Simulation summary

Ba4Sr4Cu3AgSb4 [P-43m, no. 215] | HSE06 | calculated energy gap 0.42 eV